Calculated properties

With r2SCAN molecular dynamics, we obtain for one impact of a neutral 25 eV Kr atom on bare W(110) (incident along the normal, on a line that passes 0.87 Å from W at the top and 0.84 Å from W 2.1 Å below the top, slab at 0 K) (remark: not checked against measurements; one trajectory, not a mean) a number of the slab's bonds left broken of 0.00. Calculations on one impact of a neutral 15 eV Ar atom on clean (10-10) surface of GaN (normal incidence, impact line 1.79 Å from a top N atom and 1.80 Å from a Ga atom 0.3 Å below the top, slab at 0 K) with r2SCAN molecular dynamics (remark: not checked against measurements; one trajectory, not a mean) yield a number of the slab's bonds left broken of 0.00.